Computed values

r2SCAN+SOC predicts that ZrAgAl (space group P-62m) has a calculated E<sub>g</sub> of 0.00 eV.
HSE06 hybrid DFT predicts that Ag2HgGeS3Te (space group Cm) has a calculated E<sub>g</sub> of 0.87 eV.